Calculated properties

Compound & Symmetry & System & Method & Remark & Defect formation energy [eV] \\
\hline
Nb4Pd5 & I4/mmm & v_Pd× center (next to 6 Nb and 6 Pd), in the niobium-rich limit, using a cell of 27 atoms & r²SCAN+SOC & - & 1.5 \\
Hf6FeGe2 & P31m & Fe_Ge× center, 27-atom cell, μ_i = μ_i(pure element) & r²SCAN+rVV10 & - & 2.8 \\
Pd3Pb2Te2 & Pmmn & B_i× center, 28-atom cell, μ_i = μ_i(pure element) & vdW-DF2 & doubtful: it includes the strain energy of another functional's geometry & 2.4 \\
SrMgCu10 & Pmmm & Cu_i× center, 24-atom cell, μ_i = μ_i(pure element) & MS-PBEl & doubtful: it includes the strain energy of another functional's geometry & 0.2 \\